harmonic transition-state theory on optB88-vdW//rev-vdW-DF2 predicts that the reaction SiH2I2* → SiH2I* + I* on Ru/Si-terminated CsCl-type RuSi(110) precovered with 14.4 Si per nm² (surface cell area 0.97 nm²) (remark: the same calculation in rev-vdW-DF2 missed its lab check on clean surfaces' barriers; the surface itself rearranges) has a log10 of the site-normalized backward rate constant in s⁻¹ at unit coverages, 300 °C of -0.6. DD-RSH-CAM gives Se on O's site in α-quartz GeO2 (P3121) (remark: the host's gap may be too wide) a (3+/2+) thermodynamic transition level above the valence band edge of 2.74 eV, a (3+/2+) thermodynamic transition level below the conduction band edge of 5.63 eV, a (2+/1+) thermodynamic transition level above the valence band edge of 3.12 eV, a (2+/1+) thermodynamic transition level below the conduction band edge of 5.25 eV, a (1+/0) thermodynamic transition level above the valence band edge of 3.65 eV and a (1+/0) thermodynamic transition level below the conduction band edge of 4.73 eV.